Simulation summary

GGA-PBE run on MgZnO2 [P3m1], P3m1 order with 12% unlike pairs finished: E_f = -2.05 eV per atom
GGA-PBEsol run on PdNi3Ge2Si2 [Pm] finished: volume per atom = 13.2 A^3/atom
GGA-PBEsol run on monoclinic AgCuK4P2 [C2/m] finished: volume per atom = 26.3 A^3/atom
LDA run on GaAsP2Se6 [P21], +2% biaxial strain in the (100) plane, other dimensions held finished: calculated energy band gap = 0.60 eV
LDA run on tetragonal ZnCaRb2F6 [P4/mmm] finished: B0 = 78 GPa
SevenNet-0+D3(BJ) (machine-learned potential) run on rhombohedral Zn6MgO7 [R3m], +2% biaxial strain in the (0001) plane finished: energy difference ΔE with respect to the unstrained lattice = 6.844 meV per atom, average in-plane stress (tensile positive) = 4.473 GPa
GGA-PBEsol run on cubic SnPb [F-43m] finished: B0 = 35 GPa
GGA-PBE run on monoclinic Ga2In2P3As [Pm], on the lattice of In2Al2P3As finished: effective mass of electrons = 0.06 m₀
PET-OMAD-S (machine-learned potential) run on trigonal Ta2Hf4CN5 [P-3m1] finished: B0 = 261 GPa
LAK run on In4AlN3P2 [R3m] finished: DOS within ~0.2 eV of EF = 0.068 states/eV per atom
Tersoff (force field) run on monoclinic SiGe [Cm], -1.5% uniaxial strain along [100] finished: volume per atom = 23.3 A^3/atom
GGA-PBEsol run on trigonal V2YLaO6 [P-3m1], no spin finished: unit-cell parameter a = 3.536 Å, cell length c = 11.83 Å, calculated density = 5.519 g/cm3, nearest-neighbor distance averaged over all atoms = 2.009 Å
r²SCAN run on baddeleyite-type titanium dioxide [P2_1/c] finished: calculated energy band gap = 2.71 eV; vs experiment: TiO2 (TiO2(B)): band gap = 3.0 eV (n-type)
GGA-PBE run on trigonal SnZrSe4 [P-3m1] (remark: doubtful: it includes the strain energy of another functional's geometry) finished: E_f = -0.84 eV per atom
MACE-MPA-0+D3(BJ) (machine-learned potential) run on ZnGa6SiN8 [Pm] finished: B0 = 168 GPa
r2SCAN+D3(BJ)-ATM run on hexagonal MoWS2Se2 [P-6m2], +1% biaxial strain in the (0001) plane finished: energy difference ΔE with respect to the unstrained lattice = 3.141 meV per atom, average in-plane stress (tensile positive) = 2.551 GPa